compound; method; remark; kex per path, adatom ↔ surface atom (T = 25 °C) [s⁻¹]; kex per path, adatom ↔ surface atom (T = 100 °C) [s⁻¹]; kex per path, adatom ↔ surface atom (T = 250 °C) [s⁻¹]; kex per path, adatom ↔ surface atom (T = 400 °C) [s⁻¹]
a single Au adatom on Cu(100) under 3% of biaxial compression; transition-state theory on RPBE with r2SCAN+rVV10's prefactor; "not checked against measurements; the prefactor is assumed, and may be tenfold off"; 0.00018; 0.30; 1400; 150000
Al self-adatom on Al(111) with 25 at.% Au in the outermost layer; transition-state theory on r2SCAN+rVV10; "not checked against measurements; the added element's arrangement is assumed; the prefactor is assumed, and may be tenfold off"; 5.6e+06; 8.7e+07; 2e+09; 1.1e+10